When Cs₄Cd₂SeS₃ [Cm] is calculated with GGA-PBEsol, the volume per atom is 35 Å3/atom.